Computed values

Crystal  System  Method  Defect's donor level, below the conduction-band bottom [eV]  Defect's acceptor level, above the valence-band top [eV]  Defect's deepest level, from the nearer band edge [eV]
wurtzite InAs  Cl interstitial defect  r2SCAN+rVV10, against HSE06's band edges  0.30  0.16  0.16